Computed values

NiCuIn4 (P4/mmm) | HSE12s+SOC | near-Fermi-level density of states (DOS, window half-width ≈ 0.2 eV): 0.284 states/eV per atom
N2NbY (P63/mmc) | PBEsol (remark: without LO-TO splitting) | highest-frequency Γ mode without LO–TO splitting: 664 cm^-1